Calculations on a 2D sheet of H1 Hg1 I1 (P1) (1L) with PBEsol+D3(BJ) (remark: doubtful) yield a direction-averaged hole mass mh (harmonic mean) of 3.328 m_0.
Calculations on Si3GeC2 (Cmc21) with DFT-PBEsol yield a direction-averaged hole mass mh (harmonic mean) of 0.576 m_0, an arithmetic mean of the Voigt and Reuss shear moduli of 114.7 GPa, a Young's modulus (Voigt–Reuss–Hill average) of 276.9 GPa, a highest Γ-point phonon frequency of the simulation cell of 749.0 cm^-1, an excess enthalpy over a mechanical mixture of P63mc SiC and P63mc SiGe of 222.3 meV per atom and a Poisson's ratio (Voigt–Reuss–Hill average) of 0.207.
With HLE16, we obtain for Ba1 Cd1 O1 S1 (P6₃mc) (remark: doubtful) a direction-averaged hole mass mh (harmonic mean) of 1.694 m_0.
With N12, we obtain for MgHgTe2 (I-42d) a direction-averaged hole mass mh (harmonic mean) of 0.206 m_0, an arithmetic mean of the Voigt and Reuss shear moduli of 13.30 GPa, a Young's modulus (Voigt–Reuss–Hill average) of 35.54 GPa, an elastic modulus C11 of 46.45 GPa and an elastic modulus C12 of 30.54 GPa.
Calculations on S1 Se1 Sn4 Te2 (Pm) with optB88-vdW yield a direction-averaged hole mass mh (harmonic mean) of 0.571 m_0 and an excess enthalpy over a mechanical mixture of Pmc21 Sn₂STe and Pmc21 Sn₂SeTe of 0.416 meV per atom.
With DFT (r2SCAN), we obtain for AcZnAsO (P4/nmm) a direction-averaged hole mass mh (harmonic mean) of 0.346 m_0.
With DFT (r2SCAN), we obtain for Al1 Cu3 Sc2 Se8 Si1 (P4̄) (remark: doubtful) a direction-averaged hole mass mh (harmonic mean) of 3.198 m_0.
With DFT (r2SCAN), we obtain for Br4 Hg1 Tl2 (C2/m) a direction-averaged hole mass mh (harmonic mean) of 0.940 m_0.
Calculations on MgPb4S4Se (Imm2) with DFT (LDA) yield a direction-averaged hole mass mh (harmonic mean) of 0.218 m_0.
Calculations on Al1 Hg4 Rb2 Sc1 Te8 (P222) with DFT-PBEsol yield a direction-averaged hole mass mh (harmonic mean) of 0.893 m_0 and an excess enthalpy over a mechanical mixture of I222 RbHg₂ScTe₄ and I222 RbHg₂AlTe₄ of 1.938 meV per atom.
With DFT (r2SCAN), we obtain for Br1 Cl5 Pt1 Tl2 (I4mm) (remark: doubtful) a direction-averaged hole mass mh (harmonic mean) of 1.427 m_0.
With mBJ, we obtain for Ge1 S2 Se2 Sn1 (P222) a direction-averaged hole mass mh (harmonic mean) of 2.972 m_0.